First-principles data

AgAuB2O4 (C2, #5) | rev-vdW-DF2 (remark: doubtful: the cell and its end members may not have kept one structure) | ΔE_mix vs. C2/c AgBO2 and C2/c AuBO2: -15.18 meV atom⁻¹